DFT results

Calculations on P on Si's site next to interstitial O in α-quartz SiO2 (P3221) (in its lowest form at each charge) with hybrid DFT (HSE06) (remark: not checked against measurements) yield a formation energy change ΔE_form at the VBM for defect charge +1 and a -1.5% hydrostatic change in cell volume of 16 meV, a formation energy change ΔE_form at the VBM for defect charge +1 and a +1.5% hydrostatic change in cell volume of -8 meV, a change in defect formation energy at -2% biaxial strain in the (001) plane for charge state +1, with the Fermi level at the VBM of -24 meV, a change in defect formation energy at +2% biaxial strain in the (001) plane for charge state +1, with the Fermi level at the VBM of 58 meV, a strain-induced shift in formation energy for the lowest-energy defect orientation, uniaxial stress along [100], -1% strain, q = +1, EF = E_VBM of -13 meV and a strain-induced shift in formation energy for the lowest-energy defect orientation, uniaxial stress along [100], +1% strain, q = +1, EF = E_VBM of 14 meV.

Calculations on Se on P's site in free-standing monolayer phosphorene with r2SCAN+rVV10 yield a stable charge state at midgap Fermi level of 0.00 e.

Calculations on gaseous TaEtCl (name: chloro(ethyl)tantalum) with ωB97M-V//ωB97X-D3(BJ) (remark: a ground state's spin is unsure) yield a lowest-energy spin multiplicity of 2.

With ωB97X-D3(BJ), we obtain for gaseous Al(CH2Ph)Cl2⁻ (doublet, anion of: (benzyl)dichloroaluminium) a center–ligand internuclear distance R(Al–C) of 2.015 angstrom, a center–ligand internuclear distance R(Al–Cl) of 2.212 angstrom, a min ∠C-Al-Cl of 104 degrees, a largest ∠C–Al–Cl of 107 degrees and a Cl–Al–Cl angle of 107 degrees.